Crystal	Symmetry	Case	Theory	Remark	Result
HNMe2 adsorbed on Si(111), with one OH on each top Si atom	-	adsorbed without dissociation, 0.87/nm²	HSE06-D3//r2SCAN+rVV10	not checked against measurements; an idealized termination	adsorption energy (negative if bound) -0.82 eV
hcp Ru (101̄3)[12̄10] symmetric tilt grain boundary containing Ni	-	1 solute atom per 0.67 nm²	PBEsol	the same calculation in r2SCAN missed its lab check	segregation energy from a substitutional site in bulk Ru (negative if bound) (most stable site) -0.45 eV
Si vacancy with added 3 H near the interface of nitrided SiO2 on 4H-SiC(11-20)	-	2.2 Å deep in the 4H-SiC, measured from interface 1	HSE06	one site in one model; a nearby site is lower; a lower state of another sort isn't counted; not checked against measurements	binding energy (positive if bound) relative to 3 separate atoms of interstitial H 6.8 Å into the 4H-SiC (Fermi level at the CBM of 4H-SiC) 8.08 eV
O-vacancy defect near the interface between Al₂O₃ and Al₀.₂₅Ga₀.₇₅N(0001)	-	2.7 Å into the amorphous Al2O3 from interface 1, the Ga face, (0001), of Al0.25Ga0.75N against Al2O3, total charge +2, reaction: H in the O vacancy + H on a nearby anion → the vacancy + H2	r2SCAN + transition-state theory with a kT/h prefactor	one path at one site in one model; the products have a lower arrangement; not checked against measurements	log10 of the zero-point-corrected reverse rate per second (at 125 °C) 6.0; log10 of the zero-point-corrected reverse rate per second (at 400 °C) 9.0
MoO₂Br* → MoOBr* + O* on the Si-terminated Mo₅Si₃(110) surface	-	-	rev-vdW-DF2	this method missed its lab check; the barrier may be far too high, as the top wasn't joined to the reactant; no saddle, as the path falls straight to the products	energy of the proposed path's top above the adsorbed reactant 0.44 eV
SiHCl₃* → SiCl₃* + H* reaction on dmap-precovered (1.9 dmap/nm²) NiSi(111) with Ni/Si termination	-	1.54 nm² cell, dmap: 1-dimethylamino-2-propoxide	harmonic transition-state theory on rev-vdW-DF2	this method missed its lab check on clean surfaces' barriers; the layer has a lower arrangement that the search missed; the barrier may be too low, as DFT didn't follow the whole path; may be too fast, as any rise to the separated fragments isn't counted	log10 of the forward rate constant in s⁻¹ (200 °C) 9.7; log10 of the forward rate constant in s⁻¹ (300 °C) 10.3; log10 of the forward rate constant in s⁻¹ (400 °C) 10.7; log10 of the reaction probability per collision from the gas (300 °C, if the layer doesn't block it) -2.7
tantalum arsenide	#109	suspended (001)-oriented film, 1.17 nm in thickness,, 8 atomic planes, different top and bottom terminations (top: Ta), ordered array of 8.4 H adatoms per nm² on the upper surface, at 300 K, current flow in the poorer-conducting in-plane ⟨100⟩ direction	RPBE on rescaled r2SCAN geometries	not checked against measurements	ballistic conductance per width (Fermi level shifted by -0.2 eV) 4.44 G₀/nm; ballistic conductance per width (Fermi level shifted by -0.1 eV) 4.08 G₀/nm; ballistic conductance per width (Fermi level shifted by +0.1 eV) 3.60 G₀/nm; ballistic conductance per width (Fermi level shifted by +0.2 eV) 2.39 G₀/nm
the reaction cyclo[CH2CH2CHCHCH2CHCHCH]* → cyclo[CCH2CH2CHCHCHCH2CH]* + H* on Ir(100)	-	-	rev-vdW-DF2	-	C-H distance in the transition state (breaking bond) 1.56 Å; magnitude of the transition state's imaginary frequency (rigid slab) 818 cm-1; net Bader charge on the adsorbate in the transition state -0.29 e; zero-point correction to the forward barrier -0.22 eV
monoclinic HfO2	P21/c	C on O's site next to Zr on Hf's site, charge +1, spin 1/2, on the O site with 3 Hf at a mean 2.08 Å, about C1 symmetry, nucleus: Hf with 7 O at 2.05 to 2.24 Å, 2.99 Å from the atom with the most spin	PBEsol on HSE06 geometries	-	net spin on the atom (in its Voronoi cell) 0.013 electrons
low-quartz SiO₂(0001) with 2.8 HCl per nm² in addition to 9.7 geminal silanols per nm²	-	one impact of a neutral 25 eV Ar atom, incident along the normal, on a line that passes 1.88 Å from Cl 2.1 Å above the top and 0.48 Å from H 0.6 Å above the top, slab at 0 K, at the moment of the greatest force on the projectile	RPBE on r2SCAN geometries	not checked against measurements; one trajectory, not a mean	potential energy (relative to the slab at rest and the projectile far away) 8.40 eV
rhodium aluminide	#221	vacancy-mediated migration of Cd, substituting for Al, as a complex with a vacant Al site	r²SCAN	not checked against measurements	solute-vacancy binding energy (positive if they attract) -0.04 eV
a-Ga-Zn-O (cation ratio Ga:Zn = 5:1)	-	Ga atom (bonded to 5 O; 1.92 Å from the defect) at an O vacancy (charge +2; the missing O was bonded to 3 Ga; nearest metals Ga at 1.9 Å, Ga at 2.2 Å, Ga at 2.3 Å, Ga at 3.0 Å and Ga at 3.5 Å)	r²SCAN	not checked against measurements; a learned potential made the glass; without the cell's charged background, about 0.2 eV higher per unit of positive charge; with the core hole its sign may differ	initial-state Ga 1s binding-energy shift (relative to its element's mean in the defect-free film) 0.20 eV; initial-state Ga 1s binding-energy shift (relative to the same atom without the defect) 0.32 eV
a-In-Ga-O (cation ratio In:Ga = 1:5)	-	Ga atom (bonded to 4 O; 3.56 Å from the defect) at interstitial H (charge -1; as H on metal; nearest metals Ga at 1.9 Å, In at 1.9 Å, Ga at 3.0 Å, Ga at 3.2 Å and Ga at 3.5 Å)	r²SCAN	not checked against measurements; a learned potential made the glass; usually not the lowest form at this charge; without the cell's charged background, about 0.2 eV higher per unit of positive charge; with the core hole its sign may differ	initial-state Ga 1s binding-energy shift (relative to its element's mean in the defect-free film) -0.15 eV; initial-state Ga 1s binding-energy shift (relative to the same atom without the defect) 0.06 eV
step WOCl₄* + Si* → WOCl₃* + SiCl* on Si-terminated tetragonal WSi₂(112) at a pre-existing Si coverage of 14.5 per nm²	-	surface cell area 1.24 nm²	rev-vdW-DF2	this method puts whole depositions too far uphill; the surface itself rearranges; the layer rearranges into a lower form than its reference; the search may have missed a lower arrangement of the layer	reaction energy (each species adsorbed separately) -0.98 eV
iridium monosilicide	#62	one Br atom captured by the Ir monovacancy, Br adjacent to 6 Si and 1 Ir, including the cost of creating the vacancy, HBr as Br source with H₂ as by-product, elemental reservoir for the removed Ir	RPBE on rescaled r2SCAN geometries	not checked against measurements	solution energy (without zero-point energy) 4.74 eV; solution energy (with zero-point energy from r2SCAN) 4.75 eV
first transition structure for solution-phase (water) acid hydrolysis of the Si–N linkage of Si(NHSiH₃)(OH)₂–NHSiH₃, a silicon nitride cluster model, with H₃O⁺	-	3 further explicit waters, etchant at 1 mol/L, associative path; at this point: Si-O forms	B3LYP-D4/C-PCM	-	Si-N distance (bond to the leaving group) 1.904 Å; angle between the forming bond and the bond to the leaving group 179 degrees
CoCl₂* + H* → CoCl* + HCl* over the Al/Co-terminated (110) face of CoAl at an initial H coverage of 6.6 nm⁻²	-	surface cell area 0.91 nm²	RPBE//rev-vdW-DF2	this method puts whole depositions too far uphill	reaction energy (each species adsorbed separately) 0.65 eV
bulk AlP (F-43m) in which C substitutes for 6.25% of the Al (N_C = 1.5×10²¹ cm⁻³)	-	neutral dopants in a periodic supercell, undoped r2SCAN lattice parameters, without SOC	HSE06 on r2SCAN geometries	not checked against measurements	calculated mean energy of the majority-spin impurity band in the gap (above the valence band edge) 1.78 eV; calculated bottom of the majority-spin impurity band in the gap (above the valence band edge) 1.54 eV; calculated top of the majority-spin impurity band in the gap (above the valence band edge) 1.87 eV; filling of the majority-spin impurity band in the gap 99 %; share on C of the majority-spin impurity band in the gap 23 %; share on C's neighbors of the majority-spin impurity band in the gap 40 %
wurtzite beryllium oxide	-	O vacancy defect, μ_tot(q = +2) = 0 μB, μ_tot(q = +1) = 1 μB	r²SCAN	such values missed their lab check	relaxation energy (charge +2, from the geometry of charge +1) 1.99 eV; Huang Rhys factor (charge +2, from the geometry of charge +1) 29; effective phonon energy (charge +2, along the +2/+1 configuration coordinate) 61 meV; relaxation energy (charge +1, from the geometry of charge +2) 2.01 eV; Huang Rhys factor (charge +1, from the geometry of charge +2) 26; effective phonon energy (charge +1, along the +2/+1 configuration coordinate) 72 meV
Ge(111) with one H on every top Ge atom after H→Br exchange of 2.4 per nm²	-	removal of one surface atom as GeBr2(g), 1.25 nm² surface cell	HSE06//r2SCAN+rVV10	not checked against measurements; an upper bound	removal energy (at the easiest site found, with any ligands taken from the surface) 4.34 eV
amorphous Ga-Zn oxide (Ga:Zn = 1:5)	-	O atom (bonded to 1 Ga and 3 Zn; 2.95 Å from the defect) at interstitial H (charge +1; as a hydroxyl; nearest metals Zn at 2.3 Å, Zn at 2.3 Å, Zn at 2.5 Å, Zn at 2.6 Å and Zn at 2.6 Å)	LAK on r2SCAN geometries	such values missed their lab check; a learned potential made the glass	quadrupole coupling C_Q of ¹⁷O 3.73 MHz
SiO₂ on Si₀.₇₅Ge₀.₂₅(001) pseudomorphic to Si	-	Si dangling bond (backed by two Si and one Ge, a centre of the Pb family) with As in place of the Si near the interface, at a depth of 0.9 Å in the Si₀.₇₅Ge₀.₂₅ from interface 1	HSE06	one site in one model; not checked against measurements	passivation reaction energy (negative if exothermic) exchanging atoms with grey As and Si (Fermi level at mid-gap of Si0.75Ge0.25) -1.51 eV
bixbyite yttrium oxide	-	Al replacing Y, charge 0, C2 symmetry, atom: the defect's Al, with 4 O as neighbours	r²SCAN	-	single-atom (Einstein) wavenumber (stiffest axis, with all other atoms held) 418 cm-1; single-atom (Einstein) wavenumber (middle axis, with all other atoms held) 406 cm-1; single-atom (Einstein) wavenumber (softest axis, with all other atoms held) 398 cm-1
a-Ga-Zn-O (cation ratio Ga:Zn = 2:1)	-	O atom (bonded to 2 Ga and 1 Zn; 3.39 Å from the defect) at interstitial H (charge -1; as a hydroxyl; nearest metals Ga at 2.5 Å, Ga at 2.7 Å, Ga at 3.1 Å, Ga at 3.3 Å and Ga at 3.3 Å)	r²SCAN	not checked against measurements; a learned potential made the glass; metals trap two of the electrons; includes a lasting rearrangement of the glass; without the cell's charged background, about 0.2 eV higher per unit of positive charge; with the core hole its sign may differ	initial-state O 1s binding-energy shift (relative to its element's mean in the defect-free film) -0.28 eV; initial-state O 1s binding-energy shift (relative to the same atom without the defect) -0.02 eV
extra carbon atom in an interstitial position near the Al₂O₃/SiC(0001) boundary (4H polytype)	-	1.0 Å into the amorphous Al2O3 from interface 1, the Si face, (0001), of 4H-SiC against Al2O3, bonded to 1 O + 1 Si at charge +2, bonded to 1 Al + 1 H + 1 O + 1 Si at charge -2	TASK	one site in one model; includes a wider rearrangement of the stack; the defect moves or rebonds away from this site; not converged with the cell's size; the same calculation in HSE06 missed its lab check	transition level above valence band of 4H-SiC (-1/-2) 2.43 eV
Br-doped 2H-WSe₂ (P63/mmc) with 2.08% of Se sites substituted (6.7×10²⁰ cm⁻³)	-	periodically doped bulk layered solid, neutral dopants, cell held at the pristine r2SCAN+rVV10 size and shape, no spin-orbit interaction	TASK on r2SCAN+rVV10 geometries	not checked against measurements	shift of the valence band edge on doping (aligned at the host's cores) -0.029 eV; spectral weight kept by the valence band edge 99 %; share of the valence band edge on Br 0.2 %; spin splitting of the valence band edge (minority minus majority) 0.012 eV; shift of the conduction band edge on doping (aligned at the host's cores) -0.077 eV; spectral weight kept by the conduction band edge 91 %
normal Al-O bond in the near-interface region of Al₂O₃ on Ge(001)	-	0.9 Å into the amorphous Al2O3 from interface 1, the upper (001) face of Ge against Al2O3, total charge 0, reaction: Al-O + HF → Al-F + H-O	HSE06	one path at one site in one model; not checked against measurements	energy of the initial state relative to the neutral site alone and HF in the gas -0.25 eV
reaction Al(EtCp)(CH3)* → Al(EtCp)* + CH3* on Al/Ir-terminated IrAl(110)	-	-	harmonic transition-state theory on RPBE//rev-vdW-DF2	an adsorbate's ring lies on the surface, and has nearly left its metal; close to its periodic image, so may depend on the cell's size; a lower path, on which other bonds change too, may exist; a much lower path may exist	log10 of the forward rate constant in s⁻¹ (200 °C) -11.4; log10 of the forward rate constant in s⁻¹ (300 °C) -7.4; log10 of the forward rate constant in s⁻¹ (400 °C) -4.6
aluminum	#225	randomly distributed substitutional Rh on Al sites, 12.0 defects per 100 lattice sites	r2SCAN on PBEsol geometries	-	rough share of the projected density of states at the Fermi level (on Al) 52 %; rough share of the projected density of states at the Fermi level (on Rh) 48 %
6-layer WSe₂ with stacking order AbA-CaC-AbA-BcB-CaC-AbA	-	site letters run upward through the stack, cations lowercase and anions uppercase	rev-vdW-DF2 with spin-orbit coupling	not checked against measurements	mean electrostatic potential at layer 2's atoms minus layer 1's (from the bottom) 60.0 mV; mean electrostatic potential at layer 3's atoms minus layer 2's (from the bottom) -51.5 mV; mean electrostatic potential at layer 4's atoms minus layer 3's (from the bottom) -53.0 mV; mean electrostatic potential at layer 5's atoms minus layer 4's (from the bottom) -53.2 mV; mean electrostatic potential at layer 6's atoms minus layer 5's (from the bottom) -61.5 mV
RuAl/Hf₀.₅Zr₀.₅O₂/RuAl capacitor (polar Pca2_1 (001) film, (110) electrodes, short-circuited)	-	8 cation planes thick, ordered alloy, CsCl-type RuAl strained to fit the film, abrupt single-domain model, polarization counted from cubic fluorite, with 1/2 O added and 1/2 H added for each outermost cation at its top interface, polarized toward the top interface, at the interface that the polarization points away from	r2SCAN+rVV10	not checked against measurements	areal density of contacts from the film's O to the electrode's Al 7.6 per nm²; shortest length of contacts from the film's O to the electrode's Al 1.83 Å; mean length of contacts from the film's O to the electrode's Al 1.86 Å; areal density of contacts from the film's O to the electrode's Ru 11.4 per nm²; shortest length of contacts from the film's O to the electrode's Ru 2.14 Å; mean length of contacts from the film's O to the electrode's Ru 2.22 Å
hydroxylated α-phase Al₂O₃(0001) at 15.3 bridging OH per nm²	-	reaction O-H* + Sn(tBu)(NMe2)3 → O-Sn(tBu)(NMe2)2* + HNMe2 (first ligand exchange), 1.37 nm² supercell	r2SCAN+rVV10	other bonds change too	highest occupied level of the slab (after the step, with any gaseous product gone, relative to vacuum) -4.84 eV; lowest unoccupied level of the slab (after the step, with any gaseous product gone, relative to vacuum) -0.87 eV; change in the cell's outward dipole (after the step, with any gaseous product gone, from the surface before the step) 0.27 e Å